compound  symmetry  system  functional  remark  result
sapphire (aluminum(III) oxide)  -  pair made of zirconium on the aluminum site and silicon on the aluminum site, charge -1, spin 1/2, about C1 symmetry, nucleus: Al with 6 O at 1.73 to 2.03 Å, 2.89 Å from the atom with the most spin  PBEsol on HSE06 geometries  this charge is never the stable one  ²⁷Al quadrupolar coupling constant -10.3 MHz; net spin within the atom's Voronoi cell 0.007 electrons
anatase TiO2:H (I41/amd) with H_O on 0.781% of O sites, 4.6×10²⁰ cm⁻³  -  regularly spaced neutral dopants, constrained to the pristine r2SCAN cell, no SO coupling  r2SCAN  not checked against measurements  height of the Fermi level above the conduction band bottom for rigid-band doping of the pure crystal to the same free-electron density 0.213 eV; rigid-band density of states at the Fermi level of the undoped host at the same electron concentration 3.6e+21 per eV per cm³
AlN:Ca,Zr (16.7 and 16.7 cat%, respectively), layered hexagonal structure with the layers fixed flat  -  in-plane lattice fixed to that of wurtzite (0001) at 0% biaxial strain, one Al32Ca8Zr8N48 special quasirandom structure  r2SCAN+rVV10  -  average Bader charge of Al 2.50 e; average Bader charge of Ca 1.38 e; average Bader charge of Zr 2.28 e; average Bader charge of N -2.28 e
Si3Ge (P-4m2) with Mn on 2.08% of the Si sites (7.5×10²⁰ cm⁻³)  -  ordered alloy, periodic array of neutral dopants, site beside 2 Si and 2 Ge, at the undoped r2SCAN lattice, site symmetry mm2, no spin-orbit coupling  r2SCAN  not checked against measurements; another form is close in energy, and other methods may prefer it; its carriers are neither clearly free nor bound; the valence band edge is ill-defined  calculated mean in-gap impurity-band position ⟨EIB⟩ − E_VBM (majority spin) 0.27 eV; calculated in-gap impurity band minimum above the VBM (majority spin) 0.01 eV; calculated upper edge of the majority-spin impurity band in the gap, measured from the valence band maximum 0.64 eV; fractional occupation of the majority-spin impurity band in the band gap 33 %; Mn-projected weight of the in-gap impurity band (majority spin) 23 %; degree of localisation of the majority-spin in-gap impurity band on the atoms neighbouring Mn 27 %
monoclinic indium gallium zinc oxide  No. 10  technetium on the gallium site, Ga/Zn row ordering, q = +1, S = 3/2, near-Cs symmetry  HSE06  -  N↑ − N↓ summed over all Ga atoms 0.04 electrons; N↑ − N↓ summed over all In atoms 0.01 electrons; N↑ − N↓ summed over all O atoms 0.60 electrons; N↑ − N↓ summed over all Tc atoms 2.33 electrons; N↑ − N↓ summed over all Zn atoms 0.02 electrons
Ti2CN  I41/amd  Zn migration by the interstitial mechanism, an ordered alloy  r2SCAN  not checked against measurements  energy barrier for migration parallel to [100] 1.47 eV; 3D migration barrier 1.75 eV; solution energy at the highest saddle point, relative to bulk Zn 9.49 eV
SiO2  -  recoiling Si atom, α-quartz structure, bonded to 4 O, 180-atom cell at 0 K, kicked along [-0.41 0.18 0.24 -1], 51° from pointing at a bonded neighbour, on a line that passes 1.2 Å from the O atom 1.1 Å ahead, one trajectory after a recoil of 32.6 eV  HSE06 on r2SCAN geometries  not checked against measurements  excess potential energy ΔE_pot over the pristine lattice at the trajectory's highest-energy snapshot 25.86 eV
beta-gallium sesquioxide  -  pair made of hafnium on the gallium site and iron on the gallium site, charge +1, spin 5/2, on the Ga site with 6 O at a mean 2.00 Å and the Ga site with 6 O at a mean 2.00 Å, about C1 symmetry, nucleus: O with 1 Ga at 1.85 Å, 1 Fe at 2.01 Å and 1 Hf at 2.01 Å, 2.01 Å from the atom with the most spin  HSE06  -  isotropic ¹⁷O hyperfine constant A_iso -12.0 MHz; ¹⁷O dipolar hyperfine coupling T (A∥ = a_iso + 2T) -2.22 MHz; ¹⁷O quadrupolar coupling constant CQ -3.68 MHz; EFG asymmetry parameter η 0.54; net spin within the atom's Voronoi cell 0.103 electrons; s contribution to the site's PAW-sphere spin magnetisation 0.007 electrons
cubic cobalt metal  No. 225  vacancy-trapped bromine, 1 bar Br2 atmosphere, ferromagnetic host with equilibrium vacancy content, ignoring any compound formation  r2SCAN on rescaled RPBE geometries  not checked against measurements; this functional tends to overestimate metals' moments  log10 of the bromine solubility (atoms per host atom) at 100 °C -52.1; log10 of the bromine solubility (atoms per host atom) at 400 °C -30.6; log10 of the bromine solubility (atoms per host atom) at 800 °C -20.5
gaseous NiCl2(C2H4)  -  name: dichloro(ethylene)nickel  G0W0@ωB97X-D3(BJ)//ωB97X-D3(BJ)  not checked against measurements  binding energy of occupied level 13 counted down from the HOMO, degenerate levels counted once 12.7 eV; binding energy of occupied level 14 counted down from the HOMO, degenerate levels counted once 13.2 eV; binding energy of occupied level 15 counted down from the HOMO, degenerate levels counted once 13.3 eV; binding energy of occupied level 16 counted down from the HOMO, degenerate levels counted once 13.5 eV; binding energy of occupied level 17 counted down from the HOMO, degenerate levels counted once 13.9 eV; binding energy of occupied level 18 counted down from the HOMO, degenerate levels counted once 14.2 eV
S substituting for Al at the coincidence θ-CuAl2–TaN interface (Al-terminated CuAl2(001), N-terminated WC-type TaN(0001))  -  minimum-energy site, areal solute density 1/1.08 nm⁻², commensurate 3:15 surface cells, θ = 15°, ε(TaN) = 0.1%, -3.7%  r2SCAN  an idealized interface, with no sites tried inside the TaN  nearest Al neighbor distance of the S solute 2.27 Å; nearest N neighbor distance of the S solute 3.10 Å; Voronoi cell volume of the S solute 17.5 Å3
gallium monoarsenide  -  pair made of hydrogen in an interstitial position and an arsenic-on-gallium antisite defect, N↑ − N↓ equivalent to 1 μB at q = 0 and 0 μB at q = -1  HSE06  one charge is never the lowest (negative U)  ΔQ (0/-1) 1.39 amu^½ Å; largest single-atom relaxation between charge states 0 and -1 0.05 Å
copper  No. 225  ordered Ir-for-Cu substitution (1 per 16 Cu sites), charge-neutral Cu15Ir supercell (Im-3m) under uniaxial tensile stress along [110]  r2SCAN  -  length of the most stretched Cu–Cu bond at 8.1% tensile strain 2.788 Å; length of the most stretched Cu–Cu bond at 8.8% tensile strain 2.809 Å; length of the most stretched Cu–Cu bond at 10% tensile strain 2.850 Å
4H-carborundum  No. 186  pair made of hydrogen in an interstitial position and germanium on the silicon site, quasi-cubic (k) Si site, total magnetic moment 0 μB for q = +1 and 1 μB for q = 0, metastable configuration for q = +1  HSE06 + one-dimensional multiphonon theory  one charge is never the lowest (negative U); one vibration describes it poorly; such values missed their lab check badly, and real capture can be far faster  direct non-radiative multiphonon capture cross-section for holes at 300 K, defect initially in charge state 0 3.1e-16 cm²; direct non-radiative multiphonon capture cross-section for holes at 150 K, defect initially in charge state 0 4.2e-16 cm²; direct non-radiative multiphonon capture cross-section for holes at 450 K, defect initially in charge state 0 2.6e-16 cm²; hole capture coefficient Cp at 300 K by direct multiphonon capture, initial charge state 0 2.8e-09 cm³/s; thermal activation energy of σp near 300 K, hole capture by the defect in charge state 0 -0.01 eV
amorphous gallium zinc oxide with an atomic Ga:Zn ratio of 2:1  -  O atom (bonded to 3 Ga; 3.56 Å from the defect) at an O vacancy (charge +2; the missing O was bonded to 2 Ga and 1 Zn; nearest metals Zn at 1.9 Å, Ga at 1.9 Å, Ga at 3.0 Å, Zn at 3.3 Å and Ga at 3.5 Å)  r2SCAN  such values missed their lab check; a learned potential made the glass  nuclear quadrupole coupling constant C_Q of ¹⁷O 5.50 MHz; EFG asymmetry parameter η 0.40
amorphous As2Se3  -  one CH4 molecule, at one cell's lowest site, centred 2.57 Å from the nearest atom of the undisturbed glass, closest contact H to Se 2.80 Å  r2SCAN on r2SCAN+rVV10 geometries  not checked against measurements; a learned potential made the glass  solution energy (relative to the free gas, negative if bound) 0.23 eV
SiHCl2 adsorbate on tetragonal WSi2(112) (Si termination) precovered with CH3 at 4.8 nm⁻²  -  A = 1.24 nm²  rev-vdW-DF2  this method missed its lab check on clean surfaces; the surface itself rearranges; the layer rearranges into a higher form than its reference, and a lower one may exist; an adsorbed state may be short-lived  shift in adsorption energy vs. the clean surface (positive if weaker) 0.85 eV
reaction Rh(acac)(CO)2* + O* → Rh(CO)2* + CH3C(O)2CHC(CH3)O* on Rh(211) precovered with 7.9 O per nm²  -  1.78 nm² cell, acac: acetylacetonate  optB88-vdW//rev-vdW-DF2  the same calculation in rev-vdW-DF2 missed its lab check on clean surfaces' barriers; the surface itself rearranges; the layer rearranges into a higher form than its reference, and a lower one may exist; the barrier may be too low, as DFT didn't follow the whole path; DFT didn't follow the whole path  E_act vs. separately adsorbed reactants 1.51 eV
ordered Hf0.5Zr0.5O2  No. 7  sulfur on the oxygen site, 2Hf+1Zr-coordinated O site (mean 2.11 Å), net spin polarization 0 μB in the +4 charge state and 1 μB in the +3 charge state, +4 state taken in its metastable configuration  DD-r2SCAN  it has rearranged away from the named sites; one charge is never the lowest (negative U); such values missed their lab check  emission FWHM at 0 K for electron capture in charge state +4 0.57 eV
hydroxyl-covered wurtzite-type ZnO(0001) bearing 5.6 bridge-bonded OH groups per square nanometer  -  surface Zn atom (bonded to 4 O; 1.3 Å below the adsorbate-free surface's top heavy atom; one of 3 alike) beside reacted AlMe3 (split into C2H6Al (on O) and CH3 (on Zn)), adsorbed at a surface density of 0.92 × 10¹⁴ per cm²  PBEsol ΔSCF on r2SCAN+rVV10 geometries  its lab check passed, but had no case like this; the slab has an unscreened polarization field; the slab's own field lowers the top's lines by roughly 0.2 eV against the substrate's; other products may be lower  Zn 2p3/2 chemical shift referenced to the substrate's own Zn 2p3/2 line 0.28 eV
methylated silica glass (SiCOH) with equal numbers of methyl groups and Si atoms (simulation cell Si22C22O33H66)  -  reaction Si-O + H2S → Si-SH + H-O of one molecule with one Si-O bond, a single 1.63 Å bond, picked for its low TS energy, between the attacked Si (bound to 3 O, 1 C) and the leaving O (bound to 2 Si, bond angle 132°)  r2SCAN on r2SCAN+rVV10 geometries  not checked against measurements; the glass is a bond-switching model  pre-reaction complex (PRC) formation energy from the free gas molecule and the empty glass host -0.13 eV
gas-phase ion-pair formation e⁻ + SnMe(NMe2) → SnMe⁻ + NMe2⁺ (rearranged) + e⁻  -  -  ωB97M-V//ωB97X-D3(BJ)  not checked against measurements  0 K thermochemical threshold energy 7.60 eV
clean Pd(111)  -  ordered monolayer of the amine C6H7N (R-NH2 → RNH2*, R = phenyl), coverage 4.36 molecules nm⁻², 2 per surface cell  rev-vdW-DF2  this kind of calculation missed its lab check; r2SCAN+rVV10's magnetism here may be an artefact; such changes were mostly too negative; not every molecule is bonded to the surface  work-function modification Δϕ due to the coating -1.76 eV
ZrO2  P21/c  baddeleyite structure, axes a < b < c, β = 99°, in tension along [010], other stresses relaxed  PBEsol  -  σ_true at 1% tensile strain 2.50 GPa; σ_true at 2.5% tensile strain 6.42 GPa; σ_true at 5% tensile strain 13.1 GPa; σ_true at 7.5% tensile strain 19.3 GPa; σ_true at 8.8% tensile strain 21.9 GPa; σ_true at 10% tensile strain 24.1 GPa
amorphous In-Ga-Zn-O (In:Ga:Zn = 1:3:2)  -  Ga atom (bonded to 4 O; 2.74 Å from the defect) at an O vacancy (charge +2; the missing O was bonded to 2 Ga; nearest metals Ga at 1.6 Å, Ga at 2.7 Å, Zn at 2.8 Å, Ga at 3.1 Å and In at 3.5 Å)  r2SCAN  such values missed their lab check; a learned potential made the glass; includes a lasting rearrangement of the glass  C_Q(⁷¹Ga) -7.8 MHz; EFG asymmetry parameter η 0.50
adsorbate-free cubic-phase TaN(100) with structural distortion  -  surface N atom (bonded to 2 Ta, and to P of the adsorbate; 0.9 Å above the adsorbate-free surface's top heavy atom) beside reacted PCl3 (split into P (on N and Ta) and 3 × Cl (on Ta)), adsorbed at a surface density of 0.65 × 10¹⁴ per cm²  PBEsol ΔSCF on r2SCAN+rVV10 geometries  its lab check passed, but had no case like this; the thin slab distorts; the surface is metastable, as it has a lower form; the slab is probably too thin, so it may be 0.4 eV off; other products may be lower  BE(N 1s) relative to the Fermi edge with single-line experimental calibration 397.07 eV; N 1s chemical shift referenced to the substrate's own N 1s line -1.56 eV
one Ni atom replacing one Sc atom 4.8 Å under the Sc-terminated (010) face of ScSi  -  axis convention c < a < b  RPBE on rescaled rev-vdW-DF2 geometries  the same calculation in rev-vdW-DF2 missed its lab check on pure metals  substitutional formation energy referenced to ferromagnetic solid Ni and to solid Sc 2.12 eV
Mg_i in amorphous CaMgSi2O6  -  q = +1, midgap Fermi level, mean over the most stable site in each supercell  PBEsol on r2SCAN geometries  not checked against measurements; a learned potential made the glass; charge or spin leaves the guest in some cells  incorporation energy with respect to bulk Mg -0.75 eV; formation energy with μ_Mg set to the energy of an isolated Mg atom -2.47 eV
interstitial Ni atom in porous organosilicate glass (SiCOH) with two methyls per three Si atoms  -  EF = E_CBM − Eg/2  DD-PBE0 on r2SCAN geometries  not checked against measurements; the glass is a bond-switching model; a higher charge may be more stable  q of the most stable charge state 1 e
gaseous Ti(OMe)4(AsH3)  -  name: (arsine)tetramethoxotitanium  PBE0-D3(BJ)//ωB97X-D3(BJ)  not checked against measurements  vertical ionisation energy (VIE) 9.06 eV; adiabatic ionization energy (cation is a weakly bound complex of fragments) 7.09 eV; adiabatic electron affinity (anion is a weakly bound complex of fragments) 0.47 eV; VDE (anion optimizes to a loose complex of fragments) 1.31 eV
a 2-atom Sn cluster on bare Ge(100), with buckled dimers (p(2×2))  -  lowest form found, unreacted with the surface  PBEsol  the same calculation in r2SCAN+rVV10 missed its lab check; the program warned about an electronic state  average energy per atom needed to remove all atoms of the cluster from the surface to vacuum as free atoms 3.66 eV
HCOO on Ir(111) precovered with C5HF6O2 (hfac) at 1.9 per nm²  -  1.61 nm² cell, hfac: hexafluoroacetylacetonate  r2SCAN+rVV10//rev-vdW-DF2  the same calculation in rev-vdW-DF2 missed its lab check on clean surfaces; the clean surface's cell may differ in width  shift in adsorption energy vs. the clean surface (positive if weaker) -0.06 eV